DFT results

A Ga atom (neighbours O at 1.81, 1.87, 1.90 and 1.97 Å; H at 1.78 Å; nearest metal Ga at 2.66 Å; 1.78 Å from the defect) at an O vacancy holding one H (charge 0; as H on metal; the missing O was bonded to 3 Ga; nearest metals Ga at 1.6 Å, Ga at 1.7 Å, Ga at 2.3 Å, Ga at 3.3 Å and Ga at 3.4 Å) in amorphous Ga-Zn oxide (Ga:Zn = 5:1) was studied in HSE06 on r2SCAN geometries (remark: not checked against measurements; a learned potential made the glass; this method's Ga and In couplings were 30 to 70% too small in two measured radicals; the isotropic part lacks core polarization; this form is never the stable one in HSE06), where its isotropic ⁶⁹Ga hyperfine coupling equals 253 MHz, its principal ⁶⁹Ga hyperfine value (smallest in size) equals 227 MHz, its principal ⁶⁹Ga hyperfine value (middle in size) equals 230 MHz and its principal ⁶⁹Ga hyperfine value (largest in size) equals 301 MHz.